Calculated properties

Compound  System  Method  Shortest interfacial C–Ru bond, adsorbate C to surface Ru [angstrom]  Maximum C-C bond length within the adsorbate [angstrom]
CCHCHCHC(C)CHC* on CN-precovered Ru(0001), 2.0 CN nm⁻²  1.02 nm² cell  rev-vdW-DF2  1.97  1.49